Calculated properties

formula & space group & theory & remark & energy of mixing from FeSn2 and CoSn2 in the I4/mcm structure [meV/atom] \\
\hline
tetragonal Sn8Co3Fe & No. 89 & vdW-DF-C09 & doubtful: it includes the strain energy of another functional's geometry & 13.37 \\
tetragonal Sn8CoFe3 & No. 89 & BLYP & not the ground state; doubtful: it includes the strain energy of another functional's geometry & 5.387 \\